In3Ga3P4As2 [Pmm2], neutral O interstitial, 24-atom cell, from the pure elements by MACE-MPA-0 (machine-learned potential) -> energy of formation -1.71 eV